Calculations on GaCoGe (P4/nmm, no. 129) with BEEF-vdW yield a mean density of states in a window of roughly ±0.4 eV centred on EF of 0.439 states/eV per atom, a spin polarisation near the Fermi level of 12.21 % and a largest atomic spin magnetic moment of 0.537 μB.
With r²SCAN, we obtain for Mn substituting for Ti in NiAs-type TiSe (P63/mmc) (1 in 18) a mean density of states in a window of roughly ±0.4 eV centred on EF of 0.692 states/eV per atom, a spin polarisation near the Fermi level of -1.89 %, a M_tot per cell of 1.984 μB and a largest atomic spin magnetic moment of 4.293 μB.